r2SCAN+D3(BJ) run on demicheleite-(Cl) (BiSCl) [Pnma, no. 62], As-for-S substitution, 1-in-8 replacement finished: net μ_spin per cell = 1 μB, maximum atom-resolved spin moment = 0.180 μB